{"formula": "layered perovskite distrontium ruthenate(001) surface", "sg": "I4/mmm, #139", "case": "12.7 Å thick layer", "xc": "LDA", "work function [eV]": 2.75}
{"formula": "hexagonal titanium aluminum carbide 312", "sg": "P6₃/mmc, #194", "case": "O atom occupying a C lattice site, 1 of 16 replaced", "xc": "r²SCAN", "substitution energy [eV]": -3.75}
{"formula": "tetragonal CdZn₂SSe₂", "sg": "I-4m2, #119", "case": "Bi atom occupying a Se lattice site, 1 of 10 replaced", "xc": "r2SCAN+rVV10", "remark": "doubtful: it includes the strain energy of another functional's geometry", "substitution energy [eV]": 3.00}
{"formula": "tetragonal Cs₄RhO₄", "sg": "I4/m, #87", "case": "F atom occupying an O lattice site, 1 of 16 replaced", "xc": "HSE06", "remark": "not the ground state", "substitution energy [eV]": -2.68}
{"formula": "rhombohedral cobalt(II) selenide", "sg": "R-3m, #166", "case": "ultrathin sheet, 1 monolayer", "xc": "rMS-RPBEl", "remark": "doubtful: it includes the strain energy of another functional's geometry", "energy of formation [eV/atom]": -0.08}
{"formula": "Co2SnGe", "sg": "P21/c", "case": "(010) surface, 9.4 Å film", "xc": "r²SCAN", "work function [eV]": 4.42}
{"formula": "triclinic K₂PbSSe", "sg": "P-1, #2", "case": "As atom occupying a Se lattice site, 1 of 6 replaced", "xc": "GAM", "net spin moment of the cell [μB]": 1, "largest spin moment on one atom [μB]": 0.233}
{"formula": "tetragonal Ba₂CaRuO₆", "sg": "I4/m, #87", "case": "S atom occupying an O lattice site (site 1 of 2), dopant: S, 16.7%", "xc": "r²SCAN", "remark": "not the ground state", "density of states within about 0.4 eV of the Fermi level [states/eV per atom]": 0.435, "spin polarisation near the Fermi level [%]": 51.37, "net spin moment of the cell [μB]": 2.011, "largest spin moment on one atom [μB]": 1.295}